DFT results

the reaction Al(CH3)F2* → Al(CH3)F* + F* on Rh(100) | RPBE//rev-vdW-DF2 | transition-state energy relative to the adsorbed reactant 0.91 eV | TS energy vs. gas-phase reactant 0.44 eV